DFT results

At the r²SCAN+rVV10 level, Ga3Te in R-3m shows a bulk modulus K of 51 GPa.

At the r²SCAN level, Ru2CaO6 in P-31m shows a bulk modulus K of 111 GPa.

At the r²SCAN level, CrBeLa3S7 in P63 shows a bulk modulus K of 59 GPa.

At the r²SCAN level, SnBe2SiSb4 in I-4 shows a bulk modulus K of 56 GPa.

According to r²SCAN+rVV10, In5Se8 in F-43m has a bulk modulus K of 46 GPa.

According to r²SCAN+rVV10, Li2KBO3 in Pnma has a bulk modulus K of 54 GPa.

At the r²SCAN level, GaMn2B2 in Cmmm shows a bulk modulus K of 137 GPa.

According to r²SCAN+rVV10, CuMnInSe3 in Cm has a bulk modulus K of 61 GPa.

According to r²SCAN, Pt6ZrTb in P4/mmm has a bulk modulus K of 211 GPa.

According to r²SCAN, Ca2Ir2Si2B in C2/m has a bulk modulus K of 103 GPa.

According to r²SCAN+rVV10, half-Heusler BiCoHf has a bulk modulus K of 141 GPa.

According to r²SCAN, cubic double perovskite TaScBa2O6 has a bulk modulus K of 163 GPa.

At the r²SCAN level, HfSc4N4 in R-3m shows a bulk modulus K of 165 GPa.

At the r²SCAN level, Sm3NiSi2 in Pnma shows a bulk modulus K of 75 GPa.

According to r²SCAN, Sn3Cu2Pr2 in Cmcm has a bulk modulus K of 76 GPa.

At the r²SCAN level, Ni4Ca3As4 in Immm shows a bulk modulus K of 101 GPa.

At the GGA-PBEsol level, Cu2LiGe in Fm-3m shows a bulk modulus K of 105 GPa.

At the r²SCAN+rVV10 level, ReSrN3 in C2/c shows a bulk modulus K of 69 GPa.

According to r²SCAN, SnTi3Y4O14 in R-3m has a bulk modulus K of 198 GPa.

At the r²SCAN level, MgCa3Se4 in Cmmm shows a bulk modulus K of 55 GPa.

According to r²SCAN, V3RbO8 in P21/m has a bulk modulus K of 32 GPa.

At the r²SCAN level, LiGaGe in P63mc shows a bulk modulus K of 61 GPa.

At the r²SCAN+rVV10 level, Cs2NaSbCl6 double perovskite in Fm-3m shows a bulk modulus K of 24 GPa.

At the r²SCAN+rVV10 level, ZnLa2Sb4 in P-4m2 shows a bulk modulus K of 63 GPa.